Calculated properties

C₁₃H₁₄FIN₂ (P1̄) by r2SCAN+rVV10 -> mean Bader charge (C) 0.18 e, mean Bader charge (H) 0.06 e, mean Bader charge (N) -1.30 e, mean Bader charge (I) 0.18 e, mean Bader charge (F) -0.70 e
La5Ni2Ag (I4/mcm) by DFT-r2SCAN -> mean Bader charge (La) 0.91 e, mean Bader charge (Ni) -1.47 e, mean Bader charge (Ag) -1.62 e
InNi₂Y₂ (Cmmm) by DFT-r2SCAN -> mean Bader charge (Y) 1.59 e, mean Bader charge (Ni) -1.10 e, mean Bader charge (In) -0.97 e
Co₂RhSe₄ (P1̄) by DFT-r2SCAN -> mean Bader charge (Co) 0.59 e, mean Bader charge (Rh) 0.30 e, mean Bader charge (Se) -0.37 e
AlRuZr (Pnma) by DFT-r2SCAN -> mean Bader charge (Zr) 1.51 e, mean Bader charge (Ru) -2.93 e, mean Bader charge (Al) 1.41 e
BaLaRh₄ (F4̄3m) by DFT-r2SCAN -> mean Bader charge (Ba) 1.04 e, mean Bader charge (La) 1.44 e, mean Bader charge (Rh) -0.62 e
V2FeCo2 (Cmc21) by DFT-r2SCAN -> mean Bader charge (V) 0.91 e, mean Bader charge (Fe) -0.53 e, mean Bader charge (Co) -0.64 e
CrCuS₄Ti (Ima2) by DFT-r2SCAN -> mean Bader charge (Cu) 0.62 e, mean Bader charge (Cr) 1.40 e, mean Bader charge (Ti) 1.86 e, mean Bader charge (S) -0.97 e
Br₆RbTl₅ (C2/m) by r2SCAN+rVV10 -> mean Bader charge (Rb) 0.83 e, mean Bader charge (Tl) 0.67 e, mean Bader charge (Br) -0.70 e
CoNiCuSi (F-43m) by DFT-r2SCAN -> mean Bader charge (Co) -0.09 e, mean Bader charge (Ni) -0.28 e, mean Bader charge (Cu) 0.08 e, mean Bader charge (Si) 0.29 e
Fe6GaGe (P4/mmm) by DFT-r2SCAN -> mean Bader charge (Fe) 0.07 e, mean Bader charge (Ga) -0.04 e, mean Bader charge (Ge) -0.38 e
TiAsO4 (Cm) by r2SCAN+U -> mean Bader charge (Ti) 2.43 e, mean Bader charge (As) 2.36 e, mean Bader charge (O) -1.20 e
Ga₇Sr (C2/m) by DFT-r2SCAN -> mean Bader charge (Sr) 1.42 e, mean Bader charge (Ga) -0.20 e
La₂Ni₃Si₄Zn (P4̄m2) by DFT-r2SCAN -> mean Bader charge (La) 1.51 e, mean Bader charge (Ni) -0.65 e, mean Bader charge (Zn) -0.01 e, mean Bader charge (Si) -0.26 e
Cl₄RbSb (P2₁/c) by r2SCAN+rVV10 -> mean Bader charge (Rb) 0.88 e, mean Bader charge (Sb) 1.69 e, mean Bader charge (Cl) -0.64 e
SrPtAl (P4/nmm) by DFT-r2SCAN -> mean Bader charge (Sr) 1.31 e, mean Bader charge (Pt) -3.10 e, mean Bader charge (Al) 1.79 e
YMg2Sb2 (P-3m1) by r2SCAN+rVV10 -> mean Bader charge (Y) 1.61 e, mean Bader charge (Mg) 1.56 e, mean Bader charge (Sb) -2.37 e
Au₂Ca₂Ga (C2/m) by DFT-r2SCAN -> mean Bader charge (Ca) 1.41 e, mean Bader charge (Au) -1.43 e, mean Bader charge (Ga) 0.03 e
Fr₂PdTe₂ (Immm) by r2SCAN+rVV10 -> mean Bader charge (Fr) 0.74 e, mean Bader charge (Pd) -0.22 e, mean Bader charge (Te) -0.63 e
F₄OZn₃ (Cc) by DFT-r2SCAN -> mean Bader charge (Zn) 1.46 e, mean Bader charge (O) -1.25 e, mean Bader charge (F) -0.78 e
Ag₂Al₂Zn₃ (C2/m) by DFT-r2SCAN -> mean Bader charge (Ag) -0.42 e, mean Bader charge (Zn) -0.29 e, mean Bader charge (Al) 0.85 e
Ag₆La₂Zn (P3̄m1) by DFT-r2SCAN -> mean Bader charge (La) 1.51 e, mean Bader charge (Ag) -0.49 e, mean Bader charge (Zn) -0.09 e
CoFe₄ (Fmmm) by DFT-r2SCAN -> mean Bader charge (Fe) 0.03 e, mean Bader charge (Co) -0.13 e
InPd₆Sb₂ (P6̄2m) by DFT-r2SCAN -> mean Bader charge (Pd) -0.28 e, mean Bader charge (In) 0.66 e, mean Bader charge (Sb) 0.51 e